First-principles data

Within DFT-r2SCAN, the (11-20) surface plane of Cd2SnS2Se in P3m1, #156 (7.9 Å film) is found to have a surface formation energy of 0.4 J m-2.

La3FeAl3Si2 in P-62m, #189 was studied in DFT-PBEsol (remark: without LO-TO splitting), where its top zone-centre optical mode equals 305 1/cm.

Zr2NbTe6 in C2/m, #12 was studied in HSE06+D3(BJ) (remark: doubtful: it includes the strain energy of another functional's geometry), where its formation energy per atom equals -0.8 eV atom⁻¹.

Within rVV10, Co_S (site 2 of 2) in sulfur in P32, #145 (1 in 27) is found to have a total magnetization of the cell of 1 μ_B and a maximum spin magnetic moment on a single atom of 0.936 μ_B.

The (11-20) surface plane of Sc4InC2S in P-6m2, #187 (6.7 Å film) was studied in DFT (LDA), where its calculated VBM–CBM gap equals 0.0 eV.

YAgHfS4 in Imma, #74 was studied in PET-OMat-S (machine-learned potential), where its incompressibility equals 63 GPa.

Within DFT-r2SCAN, V_Zn^{0} in ZrRhZnIn in F-43m, #216 (32-atom cell) is found to have an average displacement of first-nearest-neighbor atoms away from the defect site of -0.089 angstrom and a largest displacement magnitude among host-lattice atoms of 0.151 angstrom.

Within DFT-HSE06, Si substituting for P in Ba4Au2AsP in P2/m (1 in 4) is found to have a calculated largest spacing between adjacent energy levels near the Fermi level of 0.481 eV, a calculated highest occupied to lowest unoccupied eigenvalue gap of 0.481 eV, a total magnetization of the cell of 1 μ_B and a maximum spin magnetic moment on a single atom of 0.558 μ_B.

Within SG4, Nb2Mo in I4/mmm, #139 is found to have a V/N of 17 Å3/atom.

Within DFT-r2SCAN, A15 Cr3Ir is found to have a calculated VBM–CBM gap of 0.0 eV. When it is measured, the band gap is 0 eV (a metal, no gap).

Within r²SCAN+SOC, Sn_i^{0} in Au3Ag7Sn in P3m1, #156 (33-atom cell, from the pure elements) (remark: doubtful: it includes the strain energy of another functional's geometry) is found to have an E_form of -0.5 eV.

Within DFT-PBEsol, the (100) surface plane of La3Pd2Si2N3 in I4/mmm, #139 (3.9 Å film) is found to have a DOS near EF (about ±0.2 eV) of 0.299 states/eV per atom.

Within SevenNet-0+D3(BJ) (machine-learned potential), Zn3STe2 in Imm2, #44 (remark: without LO-TO splitting) is found to have a top zone-centre optical mode of 249 1/cm.

The (100) surface plane of MoCoP in Pnma, #62 (11.5 Å film) was studied in TASK, where its DOS near EF (about ±0.2 eV) equals 0.771 states/eV per atom.

Cu_Ti in titanium monosulfide in P-6m2, #187 (1 in 18) was studied in GFN1-xTB (tight binding), where its DOS near EF (about ±0.4 eV) equals 2.404 states/eV per atom.

Within DFT-HSE06, Vac_V^{0} (site 1 of 5) in V11Mo in Immm, #71 (24-atom cell) is found to have a DOS near EF (about ±0.4 eV) of 1.077 states/eV per atom.

Within DFT-PBEsol, a neutral Si-on-Zn antisite in CaAgZnSi2 in I-4m2 (25-atom cell, from the pure elements) is found to have an E_form of 0.9 eV.

Within SevenNet-0 (machine-learned potential), Pd6Pt2In in Immm, #71 is found to have a transverse wave speed cT in a polycrystalline solid of 1.640 km s⁻¹ and a Debye temperature from elastic constants of 218.8 K.

Within DFT-HSE06, Mg3La3Cu3As5P in P31m, #157 is found to have a conduction-band effective mass of 0.47 m0.

Within optB86b-vdW, V_Cu^{0} (next to 4 Ag and 8 Cu) in AgCu3 in P4/mmm, #123 (32-atom cell) is found to have a DOS near EF (about ±0.4 eV) of 0.293 states/eV per atom.

Within DFT-r2SCAN, the (110) surface plane of Rh4PtAl5 in P4/mmm, #123 (6.2 Å film) is found to have a surface formation energy of 1.9 J m-2.

Zn_Cu^{0} in MnCu4ZnAl2 in P4/mmm, #123 (32-atom cell) was studied in DFT-PBEsol, where its average displacement of first-nearest-neighbor atoms away from the defect site equals 0.020 angstrom and its largest displacement magnitude among host-lattice atoms equals 0.060 angstrom.

Within DFT-PBEsol, Sc4BiSe3 in Fmmm, #69 is found to have a unit-cell parameter a of 7.859 angstrom, a b of 7.870 angstrom, a c-axis length of 11.08 angstrom, a density of 6.066 g cm⁻³, a mean nearest-neighbor separation of 2.715 angstrom and an average distance from Bi to its 6 nearest neighbors of 2.826 angstrom.

Within r²SCAN+SOC, Pd3CuIn2 in P4/mmm, #123 is found to have a formation energy per atom of -0.4 eV atom⁻¹.

Within DFT-PBEsol, the (0001) surface of VCo3 in P63/mmc (6.0 Å film) (remark: doubtful) is found to have a DOS near EF (about ±0.2 eV) of 1.061 states/eV per atom, a spin polarization around the Fermi energy of -70.09 % and a maximum spin magnetic moment on a single atom of 1.185 μ_B.

Within DFT-r2SCAN, the (100) surface of Ca2Pt2Sn in Immm (4.4 Å film) is found to have a surface formation energy of 0.9 J m-2.

Within GW (G0W0@r²SCAN), Bi_Se (site 1 of 2) in BeZnSe2 in Pna21, #33 (1 in 16) is found to have a calculated largest spacing between adjacent energy levels near the Fermi level of 1.904 eV and a calculated highest occupied to lowest unoccupied eigenvalue gap of 0.891 eV.

Within DFT-PBEsol, a neutral Ag vacancy in AuAgIn in I4mm (27-atom cell, from the pure elements) is found to have an E_form of 0.3 eV.

TaSi3C4 in Amm2, #38 was studied in DFT-r2SCAN, where its unit-cell parameter a equals 3.147 angstrom, its b equals 6.411 angstrom and its c-axis length equals 9.018 angstrom.

A (100)-oriented slab of SrCu2As2 (about 11 Å thick (on the ordered crystal's own axes)) was studied in DFT (LDA), where its DOS near EF (about ±0.2 eV) equals 0.326 states/eV per atom.

Cd6TeS4Se in Cm, #8 was studied in HSE06@PBE, where its calculated VBM–CBM gap equals 1.2 eV.

Hf substituting for Al (site 1 of 2) in D022 NbAl3 in I4/mmm (1 in 27) was studied in DFT-PBEsol, where its energy of substitution equals 0.9 eV.